## Cs3TeBr (Cmcm)
r2SCAN+rVV10 results
heat of formation: -1.51 eV per atom

## lithium beryllium phosphate (I-4)
r2SCAN0 results
heat of formation: -2.74 eV per atom

## Mn-Fe-Co compound MnFe₃Co₄ (Im-3m)
DFT-PBE results
heat of formation: -0.06 eV per atom

## AgMn₂Te₄ (silver manganese telluride) (Fd-3m)
DFT-r2SCAN results
heat of formation: -0.36 eV per atom

## Ir-Mn-Al compound Ir₂MnAl (I4/mmm)
DFT-r2SCAN results
heat of formation: -0.75 eV per atom

## Mg-Pb compound MgPb₅ (P-3m1), non-spin-polarized
DFT-r2SCAN results
heat of formation: 0.04 eV per atom

## lutetium pyrosilicate (C2/m)
DFT-r2SCAN results
heat of formation: -3.48 eV per atom

## K-Ag-Au-Bi compound K₃AgAu₂Bi₂ (C2/m)
r2SCAN+rVV10 results
heat of formation: -0.39 eV per atom

## magnesium tin nitride (I-42d)
DFT-r2SCAN results
heat of formation: -0.48 eV per atom

## VSiP (P4/nmm)
DFT-r2SCAN results
heat of formation: -0.53 eV per atom

## La-Pt-Al compound LaPt₂Al₂ (I4/mmm)
DFT-r2SCAN results
heat of formation: -1.21 eV per atom

## LiZnGaO₃ (lithium zinc gallium oxide) (P2₁/c)
DFT-r2SCAN results
heat of formation: -1.98 eV per atom

## WICl₃ (Cmmm)
HSEsol results
heat of formation: -0.72 eV per atom

## ErPtSb (F-43m)
DFT-r2SCAN results
heat of formation: -1.38 eV per atom

## Ba₂HfS₄ (barium hafnium sulfide) (I4/mmm)
r2SCANh results
heat of formation: -2.28 eV per atom

## Mn3Fe2Se6 (C2)
DFT-r2SCAN results
heat of formation: -0.65 eV per atom

## Ca₂AsN₃ (Cmc2₁)
r2SCAN+rVV10 results
heat of formation: -0.84 eV per atom

## K3Sc4S8 (R-3m)
DFT-r2SCAN results
heat of formation: -1.94 eV per atom

## CsFeSe2 (C2/m)
r2SCAN+rVV10 results
heat of formation: -0.98 eV per atom

## TbH₂Br (R-3m)
r2SCAN+rVV10 results
heat of formation: -1.28 eV per atom

## rubidium chromate (P-3m1)
r2SCAN+U results
heat of formation: -2.05 eV per atom
measured: Rb2CrO4 (Pnma): formation enthalpy = -338 kcal/mol, or -2.094 eV/atom (298 K)

## AgHgO₂ (silver mercury oxide) (P2₁/c)
DFT-r2SCAN results
heat of formation: -0.26 eV per atom

## selenium(IV) oxide (Cmce)
DFT-r2SCAN results
heat of formation: -0.68 eV per atom
measured: SeO2 (P42/mbc): formation enthalpy = -230.1 kJ/mol (298 K)

## LiPdAs (lithium palladium arsenide) (P6₃/mmc)
DFT-r2SCAN results
heat of formation: -0.56 eV per atom